Simulation summary

hexagonal Nb4AlC2As [P-6m2], (11-20) surface plane, 4.8 Å film
functional: AM05
density of electronic states g(E) within roughly 0.2 eV on either side of the Fermi level: 0.635 states/eV per atom

Zr2MoN3 [C2/m], (100) surface, 17.1 Å film
functional: BEEF-vdW
density of electronic states g(E) within roughly 0.2 eV on either side of the Fermi level: 0.362 states/eV per atom

monoclinic Mo5Ag [C2/m]
functional: BEEF-vdW
density of electronic states g(E) within roughly 0.2 eV on either side of the Fermi level: 0.658 states/eV per atom

orthorhombic ScZr2Fe [Pnma], (001) surface plane, 8.5 Å film
functional: HSE06
density of electronic states g(E) within roughly 0.2 eV on either side of the Fermi level: 0.862 states/eV per atom